Simulation summary

crystal & space group & functional & electronic density of states near the Fermi level (within about 0.4 eV) [states/eV per atom] \\
\hline
Cu7Si & Fm-3m, No. 225 & r²SCAN & 0.264 \\